When monoclinic Sn2MoHfS8 in C2/m, monoclinic is calculated with PBEsol, the mean atomic volume is 22.3 Å³/atom.
When NaAgPtBr6 in P312 is calculated with M06-SX, the theoretical Eg^dir is 2.429 eV.
When rhombohedral Au3Pt2 in R-3m, rhombohedral is calculated with PBEsol, the density of states within about 0.2 eV of the Fermi energy is 0.452 states/eV per atom.
When tetragonal ordered Mg0.5Cd0.5S in P4/mmm, tetragonal is calculated with r²SCAN, the theoretical density is 4.355 g/cm3, the nearest-neighbor distance averaged over all atoms is 2.674 Å, the a-axis length is 3.782 Å, the unit-cell parameter c is 5.355 Å and the mean bond length between the Mg site and its 6 nearest neighbours is 2.675 Å.
We ran MACE-MPA-0+D3(BJ) (machine-learned potential) on cubic ordered Mg0.25Cd0.75O in P-43m, cubic (ε_[110] = -0.75%, uniaxial) and found that its strain-induced change in total energy is 0.165 meV per atom and its σ (uniaxial, tension positive) is -0.468 GPa.
When rhombohedral ZnV2N in R-3m, rhombohedral is calculated with r²SCAN, the formation energy per atom is -0.73 eV per atom.
We ran r²SCAN on K2RbBiF6 in R3 and found that its highest phonon frequency at q = 0 for the cell used in the calculation is 425.9 1/cm and its Rb3BiF6–K3BiF6 mixing energy (R3 endmembers as reference) is 2.042 meV per atom.
When LiYSe2 in R-3m (on the lattice of LiYS2) is calculated with HSE06, the theoretical Eg^dir is 3.266 eV.
When tetragonal NbIn2CsTe4 in I-42m, tetragonal is calculated with GW (G0W0@r2SCAN), the theoretical VBM–CBM gap is 2.06 eV.
We ran LDA on tetragonal SnZn4S5 in I4/mmm, tetragonal and found that its theoretical VBM–CBM gap is 0.00 eV.
We ran GLLB-SC on monoclinic ordered In0.5Ga0.25Al0.25Se in C2, monoclinic ((001) biaxial strain, ε∥ = +4.5%, ε⊥ = 0) and found that its theoretical Eg^dir is 2.929 eV.
When MgScCu2Ga2 in P-3m1 is calculated with r²SCAN, the density of states within about 0.2 eV of the Fermi energy is 0.404 states/eV per atom, the directionally averaged bare plasma frequency is 5.845 eV, the intraband plasma energy for polarisation parallel to the basal plane is 5.203 eV, the intraband plasma frequency ωp (E ∥ c) is 6.953 eV, the bulk resistivity × MFP, directional mean is 11.17 10⁻¹⁶ Ω m² and the in-plane ρλ product is 13.43 10⁻¹⁶ Ω m².
When LiScPb2O6 in R3 (+0.8% uniaxial strain along [11-20]) is calculated with HSE06, the theoretical VBM–CBM gap is 2.25 eV.
We ran rSCAN on tetragonal NiCaGe in P4/nmm, tetragonal and found that its theoretical VBM–CBM gap is 0.00 eV.
We ran PET-MAD-S 1.6 (machine-learned potential) on BeZnSi2Sb4 in I-4 and found that its stiffness matrix element C44 is 44.61 GPa, its Poisson's ratio (Voigt–Reuss–Hill average) is 0.254, its polycrystalline longitudinal sound velocity is 4.617 km s⁻¹, its aggregate shear-wave velocity VS is 2.651 km s⁻¹ and its elastic Debye temperature θD is 296.0 K.
When tetragonal InAuNi2 in P4/mmm, tetragonal is calculated with HSE12s, the stiffness matrix element C33 is 193.1 GPa, the stiffness matrix element C44 is 95.93 GPa, the Poisson's ratio (Voigt–Reuss–Hill average) is 0.318, the polycrystalline longitudinal sound velocity is 4.395 km s⁻¹, the aggregate shear-wave velocity VS is 2.270 km s⁻¹ and the elastic Debye temperature θD is 311.7 K.
When Y3InSc4Te4 in I4mm is calculated with r2SCAN+rVV10, the density of states within about 0.4 eV of the Fermi energy is 0.847 states/eV per atom.
We ran HSE06 on orthorhombic Ti2HfGeO8 in Cmmm, orthorhombic (same cell size and shape as HfSn2GeO8) and found that its theoretical Eg^dir is 3.230 eV.
We ran PBEsol on Al3PSb2 in Imm2 (+4.5% biaxial strain in the (001) plane) and found that its frequency of the lowest Γ-point optical mode (negative values denote imaginary frequencies) is 68.08 1/cm, its average κL at room temperature is 24.56 W/m-K and its Tr(κL)/3 at room temperature with zero isotopic mass variance is 25.07 W/m-K.
We ran r²SCAN on rhombohedral Al2ScLuO6 in R3, rhombohedral (remark: doubtful) and found that its orientationally averaged effective hole mass (harmonic average) is 1.025 m_0.
When orthorhombic Zn2MgSSe2 in Imm2, orthorhombic is calculated with r²SCAN, the a-axis length is 3.992 Å, the cell length b is 4.011 Å, the unit-cell parameter c is 17.01 Å, the theoretical density is 4.208 g/cm3 and the nearest-neighbor distance averaged over all atoms is 2.425 Å.
When cubic IrTaSi in F-43m, cubic (-1.5% equibiaxial strain in (001)) is calculated with GW (G0W0@HSE06), the theoretical VBM–CBM gap is 1.09 eV.
We ran r²SCAN on tetragonal ordered ThNBr0.25Cl0.75 in I4mm, tetragonal and found that its static relative permittivity is 22.7.
We ran HSE06 on rhombohedral ordered MgSe0.8Te0.2 in R3m, rhombohedral and found that its mean atomic volume is 27.7 Å³/atom.
We ran MS2 on tetragonal CdSO4 in I-4, tetragonal and found that its theoretical VBM–CBM gap is 4.01 eV.
When tetragonal AlZr2Mg in P4/mmm, tetragonal is calculated with PET-OMAD-S (machine-learned potential), the mean atomic volume is 20.2 Å³/atom.
When cubic In2Sc6O in Fm-3m, cubic is calculated with rSCAN, the density of states within about 0.2 eV of the Fermi energy is 1.096 states/eV per atom.
When monoclinic BiLuSr2O6 in C2/m, monoclinic is calculated with HSE06, the theoretical Eg^dir is 3.769 eV.
We ran PBE0-1/3 on wurtzite GaAs and found that its theoretical VBM–CBM gap is 2.54 eV. When GaAs (F-43m) is measured, the band gap is 1.4 eV (300 K).
We ran vdW-DF-cx on rhombohedral MgB in R-3m, rhombohedral and found that its density of states within about 0.2 eV of the Fermi energy is 0.227 states/eV per atom and its mean carrier speed at the Fermi energy is 7.050 10⁵ m/s.
We ran HSE06 on cubic AlCoRuMn in F-43m, cubic (remark: doubtful) and found that its bulk modulus is 131 GPa.
When cubic ThCaF6 in Fm-3m, cubic is calculated with optB86b-vdW (remark: doubtful), the orientationally averaged effective hole mass (harmonic average) is 2.080 m_0.